hydroxylated (111) surface of bixbyite-type In2O3 with a bridging OH coverage of 3.4 nm⁻², C atom (in C5H7O2; bonded to O and 2 C; one of 2 alike) of reacted acetylacetone (enol) (split into C5H7O2 (on In) and H (on O)), at a coverage of 0.56/nm² / r2SCAN+rVV10 (remark: other products may be lower) / interatomic distance between bonded C and O atoms 1.28 Å / d_min(C–C) 1.40 Å / longest C–C bond length 1.50 Å / height z (z = 0 at the top heavy atom of the adsorbate-free surface) 1.5 Å
monoclinic ZrO2, Y incorporated on the Zr sublattice complexed with C incorporated on the O sublattice (YZr–CO), charge state -1, 4-fold coordinated O site, C1 symmetry / PBEsol at r2SCAN's lattice / C–O bond length at the defect 1.517 Å